amorphous Ga-Zn oxide (Ga:Zn = 5:1), O atom (neighbours Ga at 1.85 Å (which has 4 O), Ga at 1.92 Å (4 O), Ga at 1.99 Å (4 O); 2.22 Å from the defect) at an O vacancy (charge +2; the missing O was bonded to 4 Ga; nearest metals Ga at 1.9 Å, Ga at 2.1 Å, Ga at 2.2 Å, Ga at 2.4 Å and Ga at 3.6 Å), 1 eV broadening, energy scale calibrated to ZnO's measured peak by r²SCAN with half a core hole (remark: not checked against measurements; a learned potential made the glass) → O K-edge absorption cross section at the 1st of 2 peaks 1.36 Mb, maximum cross-section σ_max of O K-edge absorption peak 2 of 2 0.97 Mb